RPA@r2SCAN run on ZrPdAgTl (F4̄3m) finished: formation energy per atom = -0.3 eV/atom
hybrid DFT (HSE06) run on Mg₂AgAlSe₄ (I4̄2m) finished: formation energy per atom = -1.1 eV/atom
DFT-PBEsol run on Pb₃Sn₂O₇ (R3̄c) finished: formation energy per atom = -1.3 eV/atom
PET-OMat-S+D3(BJ) (machine-learned potential) run on As2S2Se (R-3m) finished: formation energy per atom = -0.1 eV/atom
DFT (r2SCAN) run on Cd₄MnPd₅ (P4/mmm), FM state (remark: doubtful: it includes the strain energy of another functional's geometry) finished: formation energy per atom = -0.5 eV/atom
hybrid DFT (HSE06) run on CsCuF₃ (P4/mbm) finished: formation energy per atom = -2.3 eV/atom
PET-OMAD-S (machine-learned potential) run on ordered In₀.₅Al₃.₅NP₃ (Pmm2) finished: formation energy per atom = -0.5 eV/atom
hybrid DFT (HSE06) run on LaCu₃As₂ (P3̄m1) (remark: doubtful: it includes the strain energy of another functional's geometry) finished: formation energy per atom = -0.7 eV/atom